| Compound | Space group | Case | Functional | Remark | Result |
|---|---|---|---|---|---|
| GaMe3 adsorbed on bare anatase TiO2(101) | - | coverage 0.86 per nm², intact | RPA+rSE@PBEsol//r2SCAN+rVV10 | not checked against measurements | ΔE_ads (negative means binding) -1.35 eV |
| Mo | Im-3m | P_i, most stable site, P next to 6 Mo, P taken from P2 gas | r2SCAN+rVV10 on rescaled r2SCAN geometries | not checked against measurements | solution energy E_sol excluding zero-point energy 2.85 eV; impurity solution energy after r2SCAN zero-point correction 2.91 eV |
| unsupported (110) nanosheet comprising 8 cationic layers of m-Hf0.5Zr0.5O2 (P21/c) | - | Hf and Zr in alternate planes, with 1 × (O replaced by 2 F) on each face per 38 Å² cell | r2SCAN+rVV10 | not checked against measurements | interplanar spacing of cation planes 7 and 8, indexed from the surface with the higher vacuum energy level 1.413 Å |
| clean surface of amorphous HfO2 | - | ligand transfer O* + SiF4 → O-SiF3* + F*, which hands F to a top Hf atom (originally bonded to 5 O), 1.19 nm² cell | HSE06-D3(BJ)//r2SCAN+rVV10 | not checked against measurements; one patch of a glass that a learned potential made | ΔE_rxn (separated reactants → product) -2.57 eV; product energy relative to the isolated reactants, at the most favourable site found -2.97 eV |